Computed values

HSE06//r2SCAN+rVV10 run on GaN(10-10) whose top Ga and N atoms carry one OH and one H respectively, after adsorbing 1.0 HCl per nm², lateral cell area of 0.99 nm² (remark: a rebuilt layer, which a real surface needn't reach) finished: vacuum potential energy step change from the unmodified surface, relative to the deep-slab potential = 0.06 eV
rev-vdW-DF2//r2SCAN+rVV10 run on F/InP(110) with 16.3 F atoms nm⁻² adsorbed on the originally clean surface, lateral cell area of 1.47 nm² (remark: a rebuilt layer, which a real surface needn't reach; r2SCAN+rVV10 missed its lab check on level shifts) finished: vacuum potential energy step change from the unmodified surface, relative to the deep-slab potential = 0.84 eV
HSE06//r2SCAN+rVV10 run on F-covered Si(111) at 1.3 F atoms/nm², starting from the clean (2×2) reconstruction with adatoms and rest atoms, lateral cell area of 1.53 nm² (remark: r2SCAN+rVV10 missed its lab check on level shifts) finished: vacuum potential energy step change from the unmodified surface, relative to the deep-slab potential = 0.27 eV
RPBE//r2SCAN+rVV10 run on Ge(100) slab with I surface coverage of 4.7 atoms per square nanometre, built from the bare p(2×2) surface with buckled dimers, lateral cell area of 1.28 nm² (remark: r2SCAN+rVV10 missed its lab check on level shifts) finished: vacuum potential energy step change from the unmodified surface, relative to the deep-slab potential = 0.64 eV
RPBE//r2SCAN+rVV10 run on hydroxylated cubic bixbyite Y2O3(111) (initial bridging OH density 3.1 nm⁻²) at an adsorbed HCl coverage of 3.1 nm⁻², lateral cell area of 1.94 nm² (remark: a rebuilt layer, which a real surface needn't reach) finished: vacuum potential energy step change from the unmodified surface, relative to the deep-slab potential = 0.94 eV
RPBE//r2SCAN+rVV10 run on initially bare tetragonal SrTiO3(001), TiO2-ended, after adsorbing 14.9 HF per nm², 1.21 nm² cell (remark: a rebuilt layer, which a real surface needn't reach) finished: vacuum potential energy step change from the unmodified surface, relative to the deep-slab potential = 0.30 eV
rev-vdW-DF2//r2SCAN+rVV10 run on β-Si3N4(10-10) with 4.5 NH2 and 4.5 NH per nm², after replacing 0.8 NH2 per nm² by Br, 1.32 nm² cell finished: vacuum potential energy step change from the unmodified surface, relative to the deep-slab potential = 0.38 eV
rev-vdW-DF2//r2SCAN+rVV10 run on restructured fluorinated β-phase Ga2O3(010) slab with bridging and terminal F, 2.2 O per square nanometre each swapped for 2 F, lateral cell area of 1.37 nm² (remark: a rebuilt layer, which a real surface needn't reach) finished: vacuum potential energy step change from the unmodified surface, relative to the deep-slab potential = -0.17 eV
HSE06//r2SCAN+rVV10 run on Cl/Si0.5Ge0.5(100)-p(2×2) (buckled dimers) at 1.6 Cl nm⁻², from the clean surface, lateral cell area of 1.23 nm² (remark: one random arrangement of the alloy; r2SCAN+rVV10 missed its lab check on level shifts) finished: vacuum potential energy step change from the unmodified surface, relative to the deep-slab potential = 0.40 eV
RPBE//r2SCAN+rVV10 run on hydroxylated (111) face of MgO with fluorine in place of 9.8 of the original 13.1 bridge-bonded OH groups per square nanometer, lateral cell area of 0.92 nm² finished: vacuum potential energy step change from the unmodified surface, relative to the deep-slab potential = 2.83 eV
HSE06//r2SCAN+rVV10 run on rearranged fluorinated hex-La2O3(0001) carrying F and 6.7 adsorbed HF per nm², lateral cell area of 1.20 nm² (remark: a rebuilt layer, which a real surface needn't reach) finished: vacuum potential energy step change from the unmodified surface, relative to the deep-slab potential = -0.03 eV
r2SCAN+rVV10 run on initially bare monoclinic WO3(001), after adsorbing 2.8 HCl per nm², 1.08 nm² cell finished: vacuum potential energy step change from the unmodified surface, relative to the deep-slab potential = 0.15 eV
rev-vdW-DF2//r2SCAN+rVV10 run on F-modified AlN(0001) surface (3 F per 4 top Al) after exchanging 1.0 N per nm² for 3 F each, lateral cell area of 1.00 nm² (remark: a rebuilt layer, which a real surface needn't reach; the polar slab has an unscreened field) finished: vacuum potential energy step change from the unmodified surface, relative to the deep-slab potential = 0.46 eV
HSE06//r2SCAN+rVV10 run on H/GaAs(110) with 13.3 H atoms nm⁻² adsorbed on the originally clean surface, lateral cell area of 1.35 nm² (remark: a rebuilt layer, which a real surface needn't reach; r2SCAN+rVV10 missed its lab check on level shifts) finished: vacuum potential energy step change from the unmodified surface, relative to the deep-slab potential = -0.52 eV
rev-vdW-DF2//r2SCAN+rVV10 run on (111) surface of cubic bixbyite In2O3, initially clean, following adsorption of 6.8 HCl nm⁻², lateral cell area of 1.78 nm² (remark: a rebuilt layer, which a real surface needn't reach) finished: vacuum potential energy step change from the unmodified surface, relative to the deep-slab potential = 1.45 eV
HSE06//r2SCAN+rVV10 run on (1-102) surface of α-Al2O3 with 1.6 HF per nm² adsorbed on the clean surface, lateral cell area of 1.22 nm² finished: vacuum potential energy step change from the unmodified surface, relative to the deep-slab potential = 0.61 eV